Computed values

formula & case & functional & remark & C 1s BE (vs. E$_{vac}$ of the adsorbate-free surface, one-point calibration to experiment) [eV] \\
\hline
α-cristobalite SiO$_{2}$(101) with 4.9 Q³ silanols/nm² & C atom (in a molecule with no bond to the surface; bonded to 2 H and 2 C; one of 2 alike) of intact adsorbed trimethyl(pyrrolidino)silane, coverage 0.61 × 10¹⁴ cm⁻² & r2SCAN ΔSCF on r2SCAN+rVV10 geometries & its lab check passed, but had no case like this & 290.38 \\